Simulation summary

Task: estimate the r2SCAN (relaxing) result for a 2-fold supercell of the (10-13) grain boundary in ruthenium with sulfur replacing the host atoms at both the open site and the compact site.
Answer: E_seg per defect -0.626 eV, excess volume 0.789 angstrom and specific resistance γR 0.6848 fΩ m²